DFT results

Crystal & Symmetry & System & Method & Vacuum work function [eV] \\
\hline
Al4 Cu1 Mo1 (101) & P4/mmm & film thickness 16.9 Å & DFT (r2SCAN) & 4.4 \\
Ca3 Ga2 Pt4 (010) & C2/m & film thickness 6.4 Å & DFT (PBEsol) & 3.9 \\